Calculated properties

With LAK with a full core hole on r2SCAN geometries, we obtain for an O atom (neighbours In at 2.09 Å (which has 5 O), In at 2.12 Å (5 O), In at 2.15 Å (4 O); 2.46 Å from the defect) at an O vacancy (charge 0; the missing O was bonded to 3 In; nearest metals In at 1.7 Å, In at 1.9 Å, In at 2.0 Å, Zn at 3.1 Å and Zn at 3.4 Å) in a-InGaZnO4 at a low density of 4.75 g/cm³ (remark: such values missed their lab check; a learned potential made the glass) an O K-edge XANES onset shift (same atom, with defect minus without) of -0.23 eV and an O K-edge absorption centroid shift relative to the same atom without the defect of -0.03 eV.